rock salt CdTe (110) (No. 225), 12.9 Å thick layer by PBE => surface energy σ 0.28 J/m2
GaAlSe₃ (010) (No. 9), 13.7 Å thick layer by PBE => E_vac − E_CBM 4.54 eV
15R-ZnS (112̄0) (No. 160), 3.8 Å thick layer by LDA => E_vac − E_CBM 3.18 eV [experiment: ZnS (phase not stated): electron affinity 3.9 eV (300 K)]
Al₃P₂As (112̄0) (No. 156), 3.9 Å thick layer by PBEsol => calculated VBM–CBM gap 2.07 eV